Computed values

interstitial H near the orthorhombic HfO2(100)/amorphous Al2O3 interface, 0.2 Å into the amorphous Al2O3 from interface 1, bonded to 1 O at charge +1, bonded to 2 Al at charge -1 by HISS (remark: one site in one model; a metastable level in HSE06; the H stays a proton, with its electrons on the stack's own atoms; its depth differs with its charge; the same calculation in HSE06 missed its lab check) => thermodynamic transition level (0/-1) with respect to the valence band maximum of orthorhombic HfO2 3.23 eV
O vacancy in the interfacial region of orthorhombic HfO2(100) on amorphous SiO2, 3.0 Å into the amorphous SiO2 from interface 1, at a site bonded to 2 Si by TASK (remark: one site in one model; a metastable level in HSE06; the same calculation in HSE06 missed its lab check) => thermodynamic transition level (+2/+1) with respect to the valence band maximum of orthorhombic HfO2 1.77 eV, thermodynamic transition level (+1/0) with respect to the valence band maximum of orthorhombic HfO2 1.85 eV